DFT results

Formula; Space group; Theory; Remark; Mixing energy relative to YTiGe and YTiSi in the P4/nmm structure [meV atom⁻¹]
Ti2Y2SiGe; Imma, #74; LDA; doubtful: it includes the strain energy of another functional's geometry; -0.082